Computed values

r2SCAN run on Ni5Al2 (space group Cccm, No. 66) finished: permittivity at 633 nm (ε1) = -9.8, permittivity at 633 nm (ε2) = 20
r2SCAN run on Zr2SnGeTe2 (space group P-4m2, No. 115) finished: permittivity at 633 nm (ε1) = 13, permittivity at 633 nm (ε2) = 18